First-principles data

We ran r²SCANh on a Te_Se center (site 4 of 4) in W3MoSe8 (P-6m2) (1 out of 24) and found that its calculated largest spacing between adjacent energy levels near the Fermi level is 1.382 eV and its calculated HOMO-LUMO energy gap ΔEHL is 1.382 eV.

We ran DD-RSH-CAM on BeCdSSe (P3m1) and found that its calculated largest spacing between adjacent energy levels near the Fermi level is 2.452 eV and its calculated HOMO-LUMO energy gap ΔEHL is 2.452 eV.

We ran HSE06 on BeCu2SiTe4 (I-42m) and found that its calculated largest spacing between adjacent energy levels near the Fermi level is 0.854 eV and its calculated HOMO-LUMO energy gap ΔEHL is 0.854 eV.

When Pd substituting for Ru (site 1 of 3) in Ta2Ru3Si2 (R3m) (1 in 12) is calculated with vdW-DF2, the calculated largest spacing between adjacent energy levels near the Fermi level is 0.306 eV and the calculated HOMO-LUMO energy gap ΔEHL is 0.000 eV.

We ran mBJ on AlBAs2 (Cm) and found that its calculated largest spacing between adjacent energy levels near the Fermi level is 1.095 eV and its calculated HOMO-LUMO energy gap ΔEHL is 1.095 eV.

We ran GW (G0W0@HSE06) on HfGe2Si3N8 (R-3m) and found that its calculated largest spacing between adjacent energy levels near the Fermi level is 2.680 eV and its calculated HOMO-LUMO energy gap ΔEHL is 2.680 eV.

When a Bi_Cd center (site 1 of 2) in CdHgSSe (Pm) (1 out of 8) is calculated with HSE06, the calculated largest spacing between adjacent energy levels near the Fermi level is 0.874 eV and the calculated HOMO-LUMO energy gap ΔEHL is 0.000 eV.

When a neutral Zn_Mg center (site 2 of 2) in Mg3ZnO4 (C2/c) (32-site supercell) is calculated with DSH, the calculated largest spacing between adjacent energy levels near the Fermi level is 6.586 eV and the calculated HOMO-LUMO energy gap ΔEHL is 6.586 eV.

We ran HSE06 on an I_S center in Ga2S2Te (I4_1md) (1 out of 16) and found that its calculated largest spacing between adjacent energy levels near the Fermi level is 1.987 eV and its calculated HOMO-LUMO energy gap ΔEHL is 0.000 eV.

When a Zn_In center in InGa2AlP4 (Pmm2) (1 out of 4) is calculated with OFR2, the calculated largest spacing between adjacent energy levels near the Fermi level is 1.528 eV and the calculated HOMO-LUMO energy gap ΔEHL is 0.000 eV.

We ran HSE06 on a neutral Ge-on-Si antisite in SnGeSi4N8 (I-4) (28-atom cell) and found that its calculated largest spacing between adjacent energy levels near the Fermi level is 4.138 eV and its calculated HOMO-LUMO energy gap ΔEHL is 4.138 eV.

We ran HSE06 on Ga substituting for Al in In2AlN3 (P63mc) (1 in 8) and found that its calculated largest spacing between adjacent energy levels near the Fermi level is 1.506 eV and its calculated HOMO-LUMO energy gap ΔEHL is 1.506 eV.